Computed values

MN15 gives monoclinic Bi2Ge2O7 (C2/m) a theoretical bandgap of 4.84 eV.